Calculated properties

Q: What does r2SCAN shifted to the HSE06 gap+SOC give for Cs2K3NpO6 in C2/m?
A: The onset of direct absorption at 1 per μm is 3.42 eV, the computed onset above band gap is 0.45 eV, the onset of direct absorption at 10 per μm is 4.61 eV, the direct absorption at 589 nm is 0.00 per μm and the efficiency of an ideal solar cell 0.5 μm thick by direct absorption is 2.0 %.

Q: What does r2SCAN+U shifted to the HSE06 gap give for SrCa2CrF8 in Pmmm?
A: The onset of direct absorption at 1 per μm is 6.70 eV, the computed onset above band gap is 2.71 eV, the onset of direct absorption at 10 per μm is 9.22 eV, the direct absorption at 589 nm is 0.00 per μm and the efficiency of an ideal solar cell 0.5 μm thick by direct absorption is 0.0 %.

Q: What does r2SCAN+U shifted to the HSE06 gap give for monoclinic Ca4VF10 in C2/m?
A: The onset of direct absorption at 1 per μm is 5.08 eV, the computed onset above band gap is 1.28 eV, the onset of direct absorption at 10 per μm is 9.37 eV, the direct absorption at 589 nm is 0.00 per μm and the efficiency of an ideal solar cell 0.5 μm thick by direct absorption is 0.0 %.

Task: estimate the r2SCAN+rVV10 shifted to the HSE06 gap result for C14H16N14Zn in C2/m.
Answer: onset of direct absorption at 1 per μm 5.07 eV, computed onset above band gap 0.29 eV, onset of direct absorption at 10 per μm 5.74 eV, direct absorption at 589 nm 0.00 per μm and efficiency of an ideal solar cell 0.5 μm thick by direct absorption 0.0 %

Q: What does r2SCAN shifted to the HSE06 gap give for RbNi(CN)2Cl in I4/mmm?
A: The onset of direct absorption at 1 per μm is 4.21 eV, the computed onset above band gap is 0.29 eV, the onset of direct absorption at 10 per μm is 4.21 eV, the direct absorption at 589 nm is 0.00 per μm and the efficiency of an ideal solar cell 0.5 μm thick by direct absorption is 0.0 %.

Q: What does r2SCAN shifted to the HSE06 gap give for monoclinic CsLiHgF4 in P21/m?
A: The onset of direct absorption at 1 per μm is 5.22 eV, the computed onset above band gap is 0.70 eV, the onset of direct absorption at 10 per μm is 5.68 eV, the direct absorption at 589 nm is 0.00 per μm and the efficiency of an ideal solar cell 0.5 μm thick by direct absorption is 0.0 %.

Task: estimate the r2SCAN shifted to the HSE06 gap result for monoclinic Li4AlRuO6 in C2.
Answer: onset of direct absorption at 1 per μm 2.93 eV, computed onset above band gap 0.10 eV, onset of direct absorption at 10 per μm 3.12 eV, direct absorption at 589 nm 0.00 per μm and efficiency of an ideal solar cell 0.5 μm thick by direct absorption 5.2 %

Q: What does r2SCAN shifted to the HSE06 gap+SOC give for tetragonal Sr4PbO5 in I4?
A: The onset of direct absorption at 1 per μm is 3.49 eV, the computed onset above band gap is 0.00 eV, the onset of direct absorption at 10 per μm is 3.49 eV, the direct absorption at 589 nm is 0.00 per μm and the efficiency of an ideal solar cell 0.5 μm thick by direct absorption is 1.3 %.